{"formula": "diamond cubic silicon", "case": "iron at an interstitial site next to substitutional zinc, charge 0, spin 2, about Cs symmetry, nucleus: Si with 3 Si at 2.34 to 2.35 Å, 1 Zn at 2.43 Å and 1 Fe at 2.74 Å, 2.74 Å from the atom with the most spin", "xc": "PBEsol on HSE06 geometries", "remark": "the isotropic part lacks core polarization", "²⁹Si a_iso [MHz]": -14.4, "anisotropic ²⁹Si hyperfine constant b (A∥ = a + 2b) [MHz]": -1.97}